Calculated properties

crystal; space group; system; functional; remark; surface energy γ [J/m2]
CuGa2LaMg; I-4m2; (100) face, 4.3-Å-thick slab; PBEsol; -; 1.1
Al8Rh; I4/mmm; (100) face, 8.4-Å-thick slab; WC; doubtful: it includes the strain energy of another functional's geometry; 1.2